Computed values

Q: What does r2SCAN+rVV10 give for a Fe-on-Zn substitution in ilmenite-type zinc metasilicate in R-3, no. 148 (site fraction 1/8)?
A: The substitution energy is 1.24 eV.

Q: What does DFT-HSE06 give for a Bi-on-Ti substitution in cubic titanium trialuminide (site fraction 1/8)?
A: The substitution energy is 4.54 eV.

Q: What does DFT-HSE06 give for a N-on-O substitution (5-fold site) in lithium orthotantalate in P2/c, no. 13 (site fraction 1/16) (remark: doubtful: it includes the strain energy of another functional's geometry)?
A: The substitution energy is 5.57 eV.

Task: estimate the DFT-r2SCAN result for a Si-on-Sb substitution (site 7 of 8) in ordered In$_{0.75}$Al$_{0.25}$Sb in Cm, no. 8 (site fraction 1/16).
Answer: substitution energy 1.21 eV

Task: estimate the DFT-PBEsol result for Bi substituting for W in delta-WN in P-6m2 (1 in 18) (remark: doubtful: the cell isn't fully relaxed).
Answer: substitution energy 3.79 eV

Task: estimate the r2SCAN+D3(BJ)+SOC result for a Na-on-Ti substitution in δ′-dititanium nitride (site fraction 1/20) (remark: doubtful: it includes the strain energy of another functional's geometry).
Answer: substitution energy 3.46 eV

Task: estimate the r2SCAN+D3(BJ) result for S substituting for P (next to 3 P) in P2Se in P21/m (1 in 16).
Answer: substitution energy 0.71 eV

Task: estimate the DFT-r2SCAN result for P substituting for S (next to 4 Cd) in MgCd4S2Se3 in Cm (1 in 6).
Answer: substitution energy 2.54 eV

Task: estimate the r2SCAN+rVV10 result for a Cu-on-Fe substitution in Heusler Co$_2$FeGe (site fraction 1/8) (remark: doubtful: it includes the strain energy of another functional's geometry).
Answer: substitution energy 0.86 eV

Task: estimate the DFT-PBEsol result for a Hf-on-Sc substitution in Ge$_3$La$_3$Sc$_2$ in P6$_3$/mcm, no. 193 (site fraction 1/8).
Answer: substitution energy 0.60 eV

Q: What does SevenNet-l3i5 (machine-learned potential) give for Ge substituting for Ti in HfZrTi2N4 in P4/mmm (1 in 8)?
A: The substitution energy is 5.20 eV.

Task: estimate the DFT (LDA) result for S substituting for F (site 3 of 3) in Ge2SnF8 in C2/m (1 in 24) (remark: doubtful: it includes the strain energy of another functional's geometry).
Answer: substitution energy 4.07 eV

Task: estimate the DFT-r2SCAN result for an Ag-on-Sn substitution in chalcopyrite cadmium tin arsenide (site fraction 1/8).
Answer: substitution energy 2.25 eV

Q: What does DFT-PBEsol give for a K-on-Ba substitution in Ba$_2$Mg$_{17}$ in R-3m, no. 166 (site fraction 1/4)?
A: The substitution energy is 1.28 eV.

Task: estimate the DFT-HSE06 result for a Sb-on-Sn substitution in PtSc$_6$Sn$_2$ in P31m, no. 157 (site fraction 1/12).
Answer: substitution energy -0.57 eV

Q: What does rMS-RPBEl give for Au substituting for Rh in Ru2RhAl3 in P4/mmm (1 in 4) (remark: doubtful: it includes the strain energy of another functional's geometry)?
A: The substitution energy is 0.93 eV.

Task: estimate the DFT-r2SCAN result for a Pb-on-Ag substitution in AgLaO in P4/nmm, no. 129 (site fraction 1/8) (remark: doubtful).
Answer: substitution energy -0.43 eV

Q: What does DFT-PBEsol give for a C-on-Ga substitution (site 1 of 3) in Ga$_7$Te$_{10}$ in R32, no. 155 (site fraction 1/14)?
A: The substitution energy is 4.25 eV.

Q: What does DFT-PBEsol give for a Mn-on-Pd substitution in CuHfInPd in F-43m, no. 216 (site fraction 1/8)?
A: The substitution energy is 1.84 eV.

Task: estimate the DFT-r2SCAN result for Zn substituting for Ni (site 2 of 3) in Fe2Pd3Ni3 in Pmmm (1 in 12).
Answer: substitution energy -0.29 eV

Q: What does r2SCAN+rVV10 give for a Bi-on-Se substitution (site 4 of 6) in OSe$_3$Te in P1, no. 1 (site fraction 1/18)?
A: The substitution energy is 0.97 eV.

Task: estimate the r2SCAN+rVV10 result for a Ni-on-Co substitution in CoCu$_3$Y$_4$ in Pmm2, no. 25 (site fraction 1/4) (remark: doubtful: it includes the strain energy of another functional's geometry).
Answer: substitution energy -0.87 eV

Q: What does DFT-PBEsol give for an O-on-C substitution (next to 3 Ti and 3 V) in C$_2$N$_2$Ti$_5$V$_3$ in Cm, no. 8 (site fraction 1/4)?
A: The substitution energy is -2.90 eV.

Q: What does r2SCAN+SOC give for an Y-on-La substitution in Cu$_2$LaZn$_4$ in I4/mmm, no. 139 (site fraction 1/4)?
A: The substitution energy is -0.25 eV.

Task: estimate the r2SCAN+SOC result for a Ge-on-W substitution in Al$_{12}$W in Im-3, no. 204 (site fraction 1/4).
Answer: substitution energy 2.59 eV

Task: estimate the PET-OMAD-S+D3(BJ) (machine-learned potential) result for a Bi-on-Hg substitution in HgS$_3$Zn$_2$ in P2$_1$, no. 4 (site fraction 1/4).
Answer: substitution energy 0.65 eV

Q: What does DFT-r2SCAN give for a Ti-on-Zr substitution (site 2 of 2) in LaSe$_8$Zr$_4$ in R-3m, no. 166 (site fraction 1/16)?
A: The substitution energy is 0.82 eV.

Task: estimate the DFT-r2SCAN result for a Fe-on-Rh substitution in B$_2$Bi$_2$Rh$_6$Sn$_3$ in P-62m, no. 189 (site fraction 1/12).
Answer: substitution energy 1.70 eV

Q: What does DFT-r2SCAN give for a Ru-on-Ir substitution in CuIr$_2$Ta in I4/mmm, no. 139 (site fraction 1/16)?
A: The substitution energy is 0.88 eV.

Task: estimate the DFT-HSE06 result for a Pt-on-Ir substitution (4-fold site) in AgIr$_3$La$_2$Sb$_4$ in P-4m2, no. 115 (site fraction 1/12) (remark: doubtful: it includes the strain energy of another functional's geometry).
Answer: substitution energy -1.19 eV

Q: What does r2SCAN+SOC give for a Ga-on-Zn substitution in CdMgTe$_4$Zn$_2$ in Amm2, no. 38 (site fraction 1/8) (remark: doubtful: it includes the strain energy of another functional's geometry)?
A: The substitution energy is 1.20 eV.

Q: What does DFT-r2SCAN give for a Zr-on-Ta substitution in Mo$_5$Ta$_4$ in I4/mmm, no. 139 (site fraction 1/12)?
A: The substitution energy is 0.68 eV.